DFT-LDA gives neutral Si$_\text{i}$ in AgIrSi$_{2}$ [Pmn2$_{1}$, No. 31] (32-atom simulation cell, with respect to the elemental phases) (remark: doubtful: it includes the strain energy of another functional's geometry) a formation energy of 1.11 eV. DFT (PBEsol) gives a neutral O vacancy (site 1 of 5) in MgZn4O5 [R3m] (30-atom cell, from the pure elements) a formation energy of 3.86 eV. PW91 predicts that neutral V$_\text{Ta}$ in Ta$_{2}$AsP [P-6m2, No. 187] (36-atom simulation cell, with respect to the elemental phases) (remark: doubtful: it includes the strain energy of another functional's geometry) has a formation energy of 3.73 eV. DFT (PBE) predicts that neutral V$_\text{Cr}$ in CrAuO$_{2}$ [R-3m, No. 166] (28-atom simulation cell, with respect to the elemental phases) has a formation energy of 3.41 eV. r2SCAN meta-GGA predicts that neutral V$_\text{C}$ in Sn$_{3}$SiC$_{4}$ [P-43m, No. 215] (32-atom simulation cell, with respect to the elemental phases) has a formation energy of 2.03 eV. DFT (PBE) gives neutral V$_\text{Ir}$ in A15 IrTi$_{3}$ (32-atom simulation cell, Ti-rich chemical potentials) a formation energy of 2.43 eV. DFT (PBE) gives neutral V$_\text{Ni}$ (site 2 of 3) in Ni$_{3}$Pt$_{5}$Ge$_{2}$Si$_{6}$ [Pm, No. 6] (32-atom simulation cell, with respect to the elemental phases) a formation energy of 1.44 eV. revTPSS gives neutral V$_\text{W}$ in MoWTaN$_{3}$ [P3m1, No. 156] (24-atom simulation cell, with respect to the elemental phases) (remark: doubtful: it includes the strain energy of another functional's geometry) a formation energy of -1.12 eV. MACE-MPA-0 (machine-learned potential) predicts that neutral V$_\text{Sb}$ (next to 1 Ga and 3 In) in GaInPSb [R3m, No. 160] (32-atom simulation cell, with respect to the elemental phases) has a formation energy of 0.94 eV. vdW-DF predicts that a neutral Mo vacancy (site 1 of 2) in VMo3N4 [P-3m1] (32-atom cell, from the pure elements) (remark: doubtful: it includes the strain energy of another functional's geometry) has a formation energy of 0.78 eV. MACE-MPA-0+D3(BJ) (machine-learned potential) gives a neutral Te vacancy (next to 3 Bi) in a sheet of Bi2Sb2Se3Te3 (20-atom cell, from the pure elements) a formation energy of 0.85 eV. MACE-MPA-0 (machine-learned potential) gives a neutral Cu interstitial in rutile-type CaBr2 [P42/mnm] (24-atom cell, Br-rich) a formation energy of 2.20 eV. PET-MAD-S 1.6 (machine-learned potential) predicts that a neutral N interstitial in Pt2Sn3 [P63/mmc] (30-atom cell, Pt-rich) has a formation energy of 2.36 eV. PET-OMAD-S (machine-learned potential) predicts that neutral S$_\text{i}$ in NbScS$_{2}$Se$_{2}$ [P3m1, No. 156] (24-atom simulation cell, with respect to the elemental phases) (remark: doubtful: it includes the strain energy of another functional's geometry) has a formation energy of -0.69 eV. PET-OMat-S (machine-learned potential) gives neutral V$_\text{Ga}$ (site 1 of 4) in Ga$_{4}$Te$_{2}$SeS [P3m1, No. 156] (32-atom simulation cell, with respect to the elemental phases) (remark: doubtful: it includes the strain energy of another functional's geometry) a formation energy of 1.57 eV. PET-MAD-S 1.6 (machine-learned potential) predicts that a neutral Cu vacancy (site 1 of 2) in Cu2GeSe3 [Cc] (36-atom cell, from the pure elements) has a formation energy of 0.24 eV.